DFT results

r2SCAN ΔSCF on r2SCAN+rVV10 geometries run on clean Ru(0001) surface, surface Ru atom (bonded to 9 Ru, and to Cl of the adsorbate; level with the adsorbate-free surface's top heavy atom; one of 3 alike) beside intact adsorbed SiHCl3, adsorbed at an areal density of 0.99/nm² (remark: its lab check passed, but had no case like this; at best metastable, as a reacted form is lower) finished: Ru 3d5/2 binding energy (referenced to the Fermi level, calibrated to one measured line) = 279.66 eV, XPS chemical shift of Ru 3d5/2 from the substrate component = -0.33 eV, initial-state component of the Ru 3d5/2 binding energy shift with respect to the substrate line = -0.27 eV, relaxation contribution to the Ru 3d5/2 chemical shift with respect to the substrate peak = -0.06 eV
rev-vdW-DF2 run on pristine Si(001)(2×1), band of the antisymmetric Ge-H stretch of GeH3 bonded to Ge (2 modes per cell) at the reacting site after the step GeH4(g) → GeH3* + H* (at neighbouring atoms of two dimers in one row (bare Si and bare Ge)), slab model with a cell area of 2.4 nm² (remark: the product may have lower forms) finished: average interatomic distance in the bonds that stretch = 1.540 Å
r2SCAN run on InGaZnO4 (space group P2/m), N on O's site next to a vacancy of O, with its cations ordered, on the O site with 2 Ga + 2 Zn neighbours at a mean 1.99 Å and the O site with 2 Ga + 2 Zn neighbours at a mean 1.99 Å, net spin 1 μB at charge +2 and 0 μB at charge +1, in a metastable form at charge +2 (remark: the pair isn't bound at some charges; one charge would lose its carrier to a band; such values missed their lab check) finished: effective mode energy in charge state +2, one-dimensional +2/+1 configuration coordinate = 25 meV, reorganization energy in charge state +1, from the optimized geometry of charge state +2 = 0.68 eV, Huang–Rhys factor in charge state +1, starting from the geometry of charge state +2 = 18, effective mode energy in charge state +1, one-dimensional +2/+1 configuration coordinate = 30 meV, luminescence band width at 0 K for capture of an electron by the defect with charge +2 = 0.42 eV
PBE0-D3(BJ)/SMD//B3LYP-D4 with 12 explicit outer waters run on aqueous equilibrium [Ce(H2O)9]⁴⁺ + C3H2O4²⁻ ⇌ [Ce(C3H3O4)(OH)(H2O)6]²⁺ + 2 H2O, ligand, in any protonation state: malonate (remark: the same calculation in ωB97M-V/SMD missed its lab check; the method's mean absolute error on like measurements is 2.2 log units) finished: log K for binding at 25 °C = 13.4
r2SCAN+rVV10//rev-vdW-DF2 run on AlH(N(CH3)2)2 adsorbed on Al-terminated Al3Ti(110) (remark: the same calculation in rev-vdW-DF2 missed its lab check) finished: chemisorption or physisorption energy (negative if bound) = -3.07 eV, ΔE_form (ref. Al(s), CH4(g), NH3(g), H2(g)) = 1.16 eV
r2SCAN run on RuGa (space group Pm-3m, #221), (112) APB, R = 1/2[11-1], after in-plane sliding away from the ideal structure (remark: this method missed its lab check) finished: fault energy per unit area = 615 mJ/m²
rev-vdW-DF2 run on BHF2/W(110) finished: minimum bond length from adsorbed-species fluorine to surface tungsten = 2.42 Å, minimum bond length from adsorbed-species boron to surface tungsten = 2.29 Å, minimum bond length from adsorbed-species hydrogen to surface tungsten = 1.91 Å, F–B bond distance in the adsorbate = 1.41 Å, B–H bond distance in the adsorbate = 1.33 Å
r2SCAN run on m-hafnium dioxide, fluorine-nitrogen pair (F_O–N_i), defect charge 0, O site with CN = 3, host d(O–Hf) = 2.04–2.14 Å (remark: such values missed their lab check) finished: O 1s XPS binding energy shift from the pristine host (initial-state approximation, one atom 0.7 Å away from the defect center) = 1.11 eV, O 1s XPS binding energy shift from the pristine host (initial-state approximation, one atom 2.4 Å away from the defect center) = -0.02 eV, O 1s XPS binding energy shift from the pristine host (initial-state approximation, one atom 2.7 Å away from the defect center) = -0.26 eV, O 1s XPS binding energy shift from the pristine host (initial-state approximation, one atom 3.0 Å away from the defect center) = 0.15 eV, O 1s XPS binding energy shift from the pristine host (initial-state approximation, one atom 3.1 Å away from the defect center) = 0.08 eV, O 1s XPS binding energy shift from the pristine host (initial-state approximation, one atom 3.2 Å away from the defect center) = -0.09 eV
PBEsol on HSE06 geometries run on orthorhombic HfO2(100) film on an amorphous SiO2 substrate, interstitial O (charge 0; 1.3 Å into the amorphous SiO2 from the interface; nearest its centre are O at 0.0 Å, O at 1.4 Å and Si at 1.7 Å) in a stack (remark: atoms' shifts narrowly missed their lab check; one small model of the interface) finished: mean defect-induced chemical shift of the oxygen 1s binding energy (initial state, 2 atoms at 3.7 Å from the defect centre) = 0.01 eV, change in initial-state Si 2p binding energy caused by the defect at one atom 3.8 Å from its centre = 0.06 eV
r2SCAN+rVV10 run on initially bare TiN(100), after adsorbing 2.8 O per nm², reaction H2O(g) → O(surface) + H2(g), 0.71 nm² cell (remark: not checked against measurements; a rebuilt layer, which a real surface needn't reach) finished: integral reaction energy at this coverage, averaged from zero coverage = -0.64 eV
rev-vdW-DF2 run on the reaction Ni(acac)2(g) + Si2H6(g) → NiSi2(s) + 2 CH3C(O)CHCCH2(g) + 2 H2(g) + 2 H2O(g), acac: acetylacetonate (remark: this method missed its lab check, putting depositions too far uphill) finished: electronic energy change of the reaction, ΔE = 1.85 eV, reaction free energy at 200 °C with each gas at 1 bar = -1.23 eV, reaction free energy at 300 °C with each gas at 1 bar = -1.83 eV, reaction free energy at 400 °C with each gas at 1 bar = -2.44 eV
DD-PBE0 run on interstitial O2 molecule in amorphous In-Ga-Zn oxide (In:Ga:Zn = 3:2:1), void-adjacent site, q = 0 geometry: triplet O2, d(O–Zn) = 2.36 Å, no metal bond on the second O, EF = E_CBM, referenced to gas-phase O2 (remark: a learned potential made the glass; not checked against measurements, and a related check on crystals missed; without dispersion; one site in one model) finished: E^f (q = 0) = 1.28 eV, E^f (q = -1) = 0.32 eV, E^f (q = -2) = -0.55 eV